First-principles data

Nb₂Te₃ (010) (P2₁/m), 3.6 Å slab by HSE06 (remark: doubtful: this k-mesh is coarse for a metal) => EA 4.44 eV
GaAl₅N₅P (Cm), neutral N vacancy (site 4 of 5), periodic cell with 36 atoms by DD-r2SCANH (remark: doubtful: a hybrid seldom loses a moment, so this one has probably kept a false state from its start) => calculated widest band gap in the vicinity of the Fermi level 0.583 eV, calculated energy gap between occupied and unoccupied states 0.000 eV, M_tot per cell 0.000 Bohr magnetons, largest on-site spin moment 0.000 Bohr magnetons